Simulation summary

C substituting for O, with F added, near the a-Al$_2$O$_3$/a-InGaZnO$_4$ interface, z = 1.2 Å into amorphous InGaZnO$_4$, with z = 0 at interface 1 / TASK (remark: one site in one model; one charge is only metastable; the glass itself may hold the carrier; a nearby site is lower; a lower state of another sort isn't counted; includes a wider rearrangement of the stack; the same calculation in HSE06 missed its lab check) / E(+4/+3) − E$_V$, with E$_V$ of amorphous InGaZnO$_4$: -0.06 eV